Simulation summary

MnSeF (P3m1) was studied in r²SCAN, where its net spin moment equals 1.33 μB/atom. Within HSE06, Ba2ErBiO6 (Fm-3m) (on the lattice of Ba2ErSbO6) is found to have a net spin moment of 0.30 μB/atom. Ni2PdO4 (#65) was studied in GAM (remark: not the ground state), where its net spin moment equals 0.56 μB/atom. Within r²SCAN, Fe6Co2NiPd3 (C2/m) (remark: doubtful: it relaxed to a cell whose proportions differ from the given one's by over 8%) is found to have a net spin moment of 1.97 μB/atom. VRh (Pm-3m) was studied in MS-B86bl, where its net spin moment equals 0.96 μB/atom. Within LDA, CoTiO3 (#148) is found to have a net spin moment of 0.60 μB/atom. Within r²SCAN, HfZr2VN4 (Pmmm) (on the lattice of HfZr2NbN4) is found to have a net spin moment of 0.27 μB/atom. Within WC, MnSc2O (#160) is found to have a net spin moment of 0.65 μB/atom. CaFe2Si2 (#139) (under uniaxial strain of +1% in the [100] direction) was studied in TPSS, where its net spin moment equals 0.63 μB/atom. CuCd2As2O8 (P-1) was studied in B3LYP, where its net spin moment equals 0.08 μB/atom. CuAl2-type FeGe2 (+1.6% (110) biaxial strain) was studied in LDA, where its net spin moment equals 0.39 μB/atom. Within GGA-PBEsol, Mn2PtPd (P4/mmm) (remark: not the ground state) is found to have a net spin moment of 2.16 μB/atom. Within GGA-PBEsol, TaMnRu2 (#123) is found to have a net spin moment of 0.96 μB/atom. MnAl2Pd9 (#164) was studied in r²SCAN, where its net spin moment equals 0.38 μB/atom. Within r²SCAN, AlCo2Ni (P4/mmm) is found to have a net spin moment of 0.78 μB/atom. Sc2CoAg (#123) (under 6 GPa pressure) was studied in r²SCAN, where its net spin moment equals 0.15 μB/atom. LiBaAgVSe4 (#82) was studied in vdW-DF-cx, where its net spin moment equals 0.12 μB/atom. TiZrVSe6 (#146) (same cell size and shape as TiZrSnSe6) was studied in r2SCAN+SOC, where its net spin moment equals 0.13 μB/atom. Within rev-vdW-DF2, YTiInGa (#216) (same cell size and shape as YScInGa) is found to have a net spin moment of 0.31 μB/atom. Within HSE06, Ti3Cu (#225) (same cell size and shape as Ti3Ir) (remark: doubtful: the cells may be in different spin or electronic states, so their differences needn't come from the stated change) is found to have a net spin moment of 1.25 μB/atom. SnVS4 (#10) was studied in BEEF-vdW (remark: doubtful: it relaxed to a cell whose proportions differ from the given one's by over 8%), where its net spin moment equals 0.15 μB/atom. Within r2SCAN+SOC, Fe2O3 (#167) (remark: doubtful: the result may owe much to the strain of another method's geometry) is found to have a net spin moment of 1.61 μB/atom. Experiment gives it a saturation moment per atom of 0.002 μB (α (hematite), in a saturating field, along perpendicular to [111], weak ferromagnetic moment of canted antiferromagnet). FePdCu2 (#99) was studied in GGA-PBEsol, where its net spin moment equals 0.73 μB/atom. Within r²SCAN, Sr2CrNbO6 (#12) (under uniaxial strain of +3% in the [010] direction) (remark: not the ground state) is found to have a net spin moment of 0.30 μB/atom. Within GGA-PBEsol, LaNiO4 (#2) is found to have a net spin moment of 0.16 μB/atom. Within AM05, Y4TiAl5 (#123) is found to have a net spin moment of 0.07 μB/atom. WCo5 (#189) was studied in mBEEF, where its net spin moment equals 0.99 μB/atom. Within GGA-PBEsol, CaMnCr4Se8 (#216) (under uniaxial strain of -1% in the [111] direction) is found to have a net spin moment of 1.21 μB/atom. Within GGA-PBEsol, Mn3ZnC (#221) (-2.4% (110) biaxial strain) is found to have a net spin moment of 1.04 μB/atom. Experimentally, unstrained Mn3ZnC (perovskite, Pm-3m) has a saturation moment per atom of 0.948 μB (ferromagnetic, per Mn atom). ScSbNi2O6 (R3) (-1.5% biaxial strain in the (11-20) plane) was studied in GGA-PBEsol (remark: not the ground state), where its net spin moment equals 0.40 μB/atom. Within vdW-DF-cx, Y2Ti3MnAl4C2 (#69) (remark: not the ground state) is found to have a net spin moment of 0.17 μB/atom. Within LDA (VWN), LuCo4Ga (#216) is found to have a net spin moment of 0.70 μB/atom.